Calculated properties

* Ag3In8Ga in C2, (22-1) surface: DFT (PBEsol) surface formation energy 0.67 J/m2
* CdN2Ti in Pna21: DFT (r2SCAN) incompressibility 150 GPa
* GeP2Se2Zn3 in I-42d: r2SCAN+rVV10 modulus of rigidity 40 GPa, modulus of elasticity 103 GPa
* B2Ni2Ta in I4/mmm, spin-orbit: if heavy: Eliashberg theory (on r2SCAN's linear response, with PBEsol's spin-orbit correction) r2SCAN superconducting transition temperature from isotropic Eliashberg theory including any spin-orbit correction 0.0 K, superconducting transition temperature from anisotropic Eliashberg theory in r2SCAN, including any correction for spin-orbit coupling 0.1 K, electron-phonon coupling strength from r²SCAN with any correction for spin-orbit interaction 0.31, r2SCAN logarithmically averaged phonon energy ħω_log, with the spin-orbit coupling correction if any 27.0 meV, linear specific heat coefficient γel (r2SCAN, incl. any SOC correction) 7.34 mJ/(mol K²), λep⟨(ħω)²⟩ in r²SCAN, including any correction for spin–orbit coupling 461 meV²
* BrCl2Rb in P63/mmc: HSE06+D3 magnetic moment per atom 0.00 μB/atom
* Li4CuGa2 in R-3m: r2SCAN, quasi-harmonic to first order mean linear thermal expansion coefficient at 300 K from r2SCAN 27.8 ×10⁻⁶ K⁻¹, r2SCAN Grüneisen parameter γ at 300 K 1.41, thermal pressure coefficient αK_T at 300 K calculated with r²SCAN 3.62 MPa/K
* KZnCrO4F in P-1: DFT (r2SCAN) magnetic moment per atom 0.00 μB/atom
* LiTiAl6 in Fm-3m, spin-orbit: if heavy: r2SCAN with the coupling to phonons linear specific heat coefficient γel (r2SCAN, incl. any SOC correction) 6.31 mJ/(mol K²)
* CaNSr in R3m, spin-orbit: if heavy: DFT (r2SCAN) ρph(300 K) along the best-conducting direction (r2SCAN, SOC-corrected where applicable) 6.65 μΩ cm, resistivity anisotropy ρ_max/ρ_min (r2SCAN, with any spin-orbit correction) 18.13, phonon contribution to the resistivity at 77 K from Ziman's formula with the r2SCAN functional and any spin-orbit coupling (SOC) correction 1.10 μΩ cm, d ln ρe-ph/dT at T = 300 K (r2SCAN, SOC-corrected where applicable) 0.397 % per K, electron Drude lifetime τD at T = 300 K from r2SCAN, with spin–orbit correction if any 68.4 fs, Drude plasma frequency from r2SCAN, SOC-corrected where applicable 2.72 eV
* NbRaSe4Ta in Pbcm, temperature: 600, bands: hse06, carriers: holes, doping: 19: perturbation theory (r2SCAN) high-frequency dielectric constant used as input to AMSET 12.2
* Al9Bi2CaSb7Te in R3m: r2SCANh cell volume per atom 30.1 Å³ per atom
* TaBeB in I41md: DFT (r2SCAN) incompressibility 255 GPa